trigonal AlAsSiS (P3m1), +0.5% equibiaxial strain in (0001) / RS-DDH / onset of strong absorption (10 per μm): 3.210 eV / reflectance at 589 nm: 24.05 % / refractive index at 589 nm: 2.925 / extinction coefficient at 589 nm: 0.000 / refractive index at 193 nm: 2.266 / extinction coefficient at 193 nm: 1.968
orthorhombic Zn2Cd2MgO5 (F222) / r²SCAN / onset of strong absorption (10 per μm): 2.578 eV / reflectance at 589 nm: 13.06 % / refractive index at 589 nm: 2.052 / extinction coefficient at 589 nm: 0.356 / refractive index at 193 nm: 1.957 / extinction coefficient at 193 nm: 0.578
PbBF5 (Pmn21) / r²SCAN / onset of strong absorption (10 per μm): 6.152 eV / reflectance at 589 nm: 6.047 % / refractive index at 589 nm: 1.652 / extinction coefficient at 589 nm: 0.000 / refractive index at 193 nm: 2.266 / extinction coefficient at 193 nm: 0.896
cubic NbKO3 / r²SCAN / onset of strong absorption (10 per μm): 2.811 eV / reflectance at 589 nm: 20.14 % / refractive index at 589 nm: 2.629 / extinction coefficient at 589 nm: 0.000 / refractive index at 193 nm: 1.432 [measured: NbKO3 (Amm2): refractive index = 2.2 (single crystal, at 633 nm)]
CuAu-type InCuS2 / PBE0 / onset of strong absorption (10 per μm): 2.550 eV / reflectance at 589 nm: 22.57 % / refractive index at 589 nm: 2.761 / extinction coefficient at 589 nm: 0.342 / refractive index at 193 nm: 2.430 / extinction coefficient at 193 nm: 1.490 [measured: InCuS2 (chalcopyrite, I-42d): refractive index = 2.6]
trigonal GaAl6ScN8 (P3m1), uniaxially strained by +3.6% along [0001], zero transverse strain / r²SCAN / onset of strong absorption (10 per μm): 4.108 eV / reflectance at 589 nm: 14.82 % / refractive index at 589 nm: 2.252 / extinction coefficient at 589 nm: 0.000 / refractive index at 193 nm: 2.722 / extinction coefficient at 193 nm: 0.780
ilmenite-type ZnGeO3 (R-3), -0.75% equibiaxial strain in (11-20) / r²SCAN / onset of strong absorption (10 per μm): 4.749 eV / reflectance at 589 nm: 11.18 % / refractive index at 589 nm: 2.004 / extinction coefficient at 589 nm: 0.000 / refractive index at 193 nm: 2.286 / extinction coefficient at 193 nm: 0.344
Ga4Si3GeO14 (R-3m) / GW (G0W0@PBE) / onset of strong absorption (10 per μm): 5.555 eV / reflectance at 589 nm: 9.893 % / refractive index at 589 nm: 1.918 / extinction coefficient at 589 nm: 0.000 / refractive index at 193 nm: 2.243 / extinction coefficient at 193 nm: 0.345